First-principles data

Formula, Theory, Remark, Activation enthalpy ΔH‡ at 298 K for the singlet pathway from isolated reactants [kJ mol⁻¹]
the gas-phase protolysis In(CH3O)(CH3)2 + CH3OH → In(CH3O)2(CH3) + CH4, PBE0-D3(BJ)//ωB97X-D3(BJ), the same calculation in ωB97M-V missed its lab check on activation energies, 46.2
homogeneous gas-phase reaction in which SiH(CH3)2(N(CH3)2) exchanges a ligand with AlH3 to yield SiH2(CH3)(N(CH3)2) and AlH2(CH3), ωB97M-V//ωB97X-D3(BJ), not checked against measurements, 54.6